Within DD-PBE0 on HSE06 geometries, the (Si_N + C_N) complex in β-trisilicon tetranitride (charge +1, spin 1/2, on the N site with 3 Si at a mean 1.73 Å and the N site with 3 Si at a mean 1.73 Å, about C1 symmetry, nucleus: Si with 3 N at 1.70 to 1.72 Å and 1 Si at 2.21 Å, 2.21 Å from the atom with the most spin) (remark: this charge is never the stable one) is found to have a spin-up minus spin-down electron count in the atom's Voronoi cell of 0.036 electrons.
Vanadium (V, which isn't a vacancy) on Al's site in alpha-Al2O3 in R-3c (charge +1, spin 1/2, about C1 symmetry, nucleus: Al with 6 O at 1.83 to 2.00 Å, 2.83 Å from the atom with the most spin) was studied in r2SCAN on HSE06 geometries, where its spin-up minus spin-down electron count in the atom's Voronoi cell equals 0.003 electrons.
Vanadium (V, which isn't a vacancy) on La's site in hexagonal La2O3 in P-3m1 (charge +1, spin 1/2, about Cs symmetry, nucleus: La with 7 O at 2.36 to 2.64 Å, 4.0 Å from the atom with the most spin, mean of 2 alike) was studied in r2SCAN on HSE06 geometries, where its spin-up minus spin-down electron count in the atom's Voronoi cell equals 0.000 electrons.
W_Ge in diamond-cubic germanium in Fd-3m (at the measured lattice, charge -1, spin 1/2, about D2d symmetry, nucleus: Ge with 4 Ge at 2.45 Å, 6.18 Å from the atom with the most spin, mean of 8 alike) was studied in HSE, where its spin-up minus spin-down electron count in the atom's Voronoi cell equals -0.001 electrons.
Ga on Hf's site next to Y on Hf's site in HfZrO4 in Pc (polar orthorhombic phase, Hf and Zr in alternate (001) planes, charge -1, spin 1/2, about C1 symmetry, nucleus: Ga with 6 O at 1.95 to 2.10 Å, part of the defect, 1.95 Å from the atom with the most spin) was studied in r2SCAN on HSE06 geometries (remark: a lower, rearranged state exists), where its spin-up minus spin-down electron count in the atom's Voronoi cell equals -0.010 electrons.
Mn_Hf in hafnium(IV) silicate (HfSiO4) in I41/amd (charge -2, spin 5/2, about D2d symmetry, nucleus: Si with 4 O at 1.60 to 1.64 Å, 3.0 Å from the atom with the most spin, mean of 2 alike) was studied in HSE, where its spin-up minus spin-down electron count in the atom's Voronoi cell equals 0.000 electrons.
Within PBEsol on HSE06 geometries, the (N_O + N_O) complex in rutile tin(IV) oxide in P42/mnm (charge 0, spin 1, about C2h symmetry, nucleus: Sn with 5 O at 2.03 to 2.08 Å and 1 N at 2.10 Å, 2.1 Å from the atom with the most spin, mean of 2 alike) is found to have a spin-up minus spin-down electron count in the atom's Voronoi cell of -0.004 electrons.
Within r2SCAN on HSE06 geometries, vanadium (V, which isn't a vacancy) on Si's site next to a vacancy of C in 4H-SiC in P63mc (4H polytype, charge +1, spin 1, on the hexagonal site of C and the hexagonal site of Si, about C3v symmetry, nucleus: Si with 4 C at 1.88 to 1.89 Å, 3.28 Å from the atom with the most spin, mean of 3 alike) is found to have a spin-up minus spin-down electron count in the atom's Voronoi cell of 0.005 electrons.
Sc on Si's site in Si2N2O in Cmc21 (charge +1, spin 1, about C1 symmetry, nucleus: Sc with 1 O at 1.85 Å and 4 N at 1.97 to 2.87 Å, part of the defect, 2.17 Å from the atom with the most spin) was studied in DD-PBE0 on HSE06 geometries, where its spin-up minus spin-down electron count in the atom's Voronoi cell equals -0.008 electrons.
Cu_Y in cubic yttrium sesquioxide in Ia-3 (charge -1, spin 1/2, on the Y site with 6 O at a mean 2.28 Å, about C1 symmetry, nucleus: Y with 6 O at 2.24 to 2.32 Å, 3.29 Å from the atom with the most spin) was studied in r2SCAN on HSE06 geometries, where its spin-up minus spin-down electron count in the atom's Voronoi cell equals -0.002 electrons.
Ta on Hf's site next to Y on Hf's site in HfO2 in Pca21 (charge +1, spin 1/2, about C1 symmetry, nucleus: Y with 8 O at 2.18 to 3.04 Å, part of the defect, 2.37 Å from the atom with the most spin) was studied in r2SCAN on HSE06 geometries (remark: the electron may be partly the host's own), where its spin-up minus spin-down electron count in the atom's Voronoi cell equals -0.003 electrons.
Cr_Zr in monoclinic zirconium(IV) oxide (charge -2, spin 2, about C1 symmetry, nucleus: Cr with 4 O at 1.98 to 2.12 Å, part of the defect and with the most spin) was studied in PBEsol on HSE06 geometries, where its spin-up minus spin-down electron count in the atom's Voronoi cell equals 3.578 electrons.